fluorinated anatase TiO2(101), with 5.2 terminal F and 5.2 bridging F per nm², etch step *TiF2 + HF(g) → *TiF2-F + H (on 1 F) (HF splitting its H-F bond), 1.16 nm² cell by r2SCAN+rVV10 => highest occupied level of the slab relative to the vacuum level before reaction -9.69 eV, lowest unoccupied orbital energy of the initial slab on the absolute vacuum scale -6.76 eV, change in surface-normal dipole per cell at the TS vs. the pre-reaction surface (outward positive) 0.11 e Å
Si(111), H-capped at every top Si atom, with I in place of 0.9 H per nm², 1.15 nm² cell by HSE06//r2SCAN+rVV10 (remark: r2SCAN+rVV10 missed its lab check on level shifts) => highest occupied state of the slab relative to the vacuum level -5.34 eV, slab EC relative to the vacuum level -3.63 eV
OH/H-terminated Si₀.₅Ge₀.₅(100) (OH on Si and H on Ge in each dimer, alternating sides of the row), etch step (*Ge)(*GeH)(*Si)Si(OH) + HBr(g) → (*GeH)(*Si)SiBr(OH) + *GeH (HBr breaking the Si-Ge back bond), at the Si that starts bonded to O at 1.66, Si at 2.36, Ge at 2.39 and Ge at 2.47 Å, whose 2.39 Å bond breaks, 1.22 nm² cell by r2SCAN+rVV10 (remark: its k-points omit Γ, so the gap may be too wide; one random arrangement of the alloy) => highest occupied level of the slab relative to the vacuum level before reaction -4.72 eV, lowest unoccupied orbital energy of the initial slab on the absolute vacuum scale -3.24 eV
NH₂/NH-terminated β-Si₃N₄(0001) (6.0 NH₂/nm², 6.0 NH/nm²), etch step (*N)2(*NH)SiF + H2O(g) → (*N)2SiF(OH)···*NH2 (H2O adding across the Si-N back bond (to *NH); biaxially strained by -4%), 1.38 nm² cell by r2SCAN+rVV10 => highest occupied level of the slab relative to the vacuum level before reaction -4.30 eV, lowest unoccupied orbital energy of the initial slab on the absolute vacuum scale -0.59 eV, change in surface-normal dipole per cell at the TS vs. the pre-reaction surface (outward positive) -0.03 e Å